Computed values

Mn in fcc Cu (at the Σ3 (111)[1-10] coherent twin STGB), substituting for Cu, 3.01 solute atoms per nm² / r2SCAN + Landauer transport (remark: this method missed its lab check on pure metals' clean boundaries; the solute hardly binds there; the solute's site lies off the boundary plane; what a magnetic solute adds depends strongly on the functional; may not be converged) / specific resistance, ↑ spin channel only: 0.0671 fΩ m² / spin-down resistance-area product: 0.437 fΩ m²